Simulation summary

Crystal  System  Theory  Remark  Result
a-In–Ga–Zn–O with cation ratio In:Ga:Zn = 2:1:1  In atom (bonded to 5 O; 2.25 Å from the defect) at an O vacancy (charge +2; the missing O was bonded to 2 In and 1 Ga; nearest metals In at 2.3 Å, Ga at 2.4 Å, In at 2.4 Å, In at 2.7 Å and Ga at 3.5 Å)  r2SCAN  not checked against measurements; a learned potential made the glass; includes a lasting rearrangement of the glass; without the cell's charged background, about 0.2 eV higher per unit of positive charge; with the core hole its sign may differ  initial-state chemical shift of the In 1s binding energy from its mean in the defect-free film -0.28 eV; In 1s BE shift (initial state only, same atom, defective minus pristine) -0.14 eV
Si₂Cl₆ on hydroxylated α-quartz SiO₂(0001) with 9.7 geminal (Q2) silanols per nm²  molecular adsorbate, areal density 0.70 nm⁻²  r2SCAN+rVV10  this method missed its lab check  binding energy to the surface (negative if bound) -0.55 eV
surface reaction CH₃CH(CH₂)O_ads → CH₃CH(CH)O_ads + H_ads on C54-type TiSi₂(131) terminated by both Si and Ti atoms (axis convention a < b < c)  -  rev-vdW-DF2  not checked against measurements  reaction energy relative to isolated adsorbed species, without coadsorbate interactions 0.40 eV
β-silicon carbide  B at the C position (B_C), 3C, q = +1, S = 1, ~C_3v  HSE06  the ground state is unsure  total boron spin population 0.62 electrons; total carbon spin population 1.00 electrons; total silicon spin population 0.38 electrons
amorphous InGaZnO4 with 6.9 OH per nm²  Cl atom (bonded to Ti, and to In of the surface) of intact adsorbed TiCl4, coverage 0.86 per nm²  HSE06 ΔSCF on r2SCAN+rVV10 geometries  its lab check passed, but had no case like this; one small patch, and a learned potential made the glass; the surface is metastable, as it has a lower form; a bond of the surface opens  Cl 2p3/2 binding energy (referenced to the vacuum level of the adsorbate-free surface, calibrated to one measured line) 204.03 eV
Si₂N₂O glass  reaction Si-O + H2 → Si-H + H-O of one molecule with one Si-O bond, for one representative 1.6 Å Si–O bond, attacked Si coordinated by 3 O and 1 N, leaving O by 2 Si, Si–O–Si angle 145°  PBE0-D3(BJ) on r2SCAN+rVV10 geometries  not checked against measurements; a learned potential made the glass  energy of the pre-reaction complex relative to the gas-phase molecule and the bare glass -0.12 eV
In₂O₃ in the amorphous phase  In atom (bonded to 6 O at 2.12 to 2.26 Å), sample 4, generated by quenching, no defect introduced  HSE06 on r2SCAN geometries  such values missed their lab check, which had only other elements; a learned potential made the glass  indium-115 quadrupolar coupling C_Q 164 MHz
NF3 adsorbed on hydroxylated monoclinic HfO2(-111), with 2.3 terminal OH and 2.3 bridging OH per nm²  coverage 0.76 per nm², reacted: split into NF (on O) and 2 × F (on Hf), 2 F-N bonds opened  r2SCAN+rVV10  not checked against measurements; other products may be lower  reactive adsorption energy E_ads vs. gas-phase adsorbate (more negative = stronger binding) -4.36 eV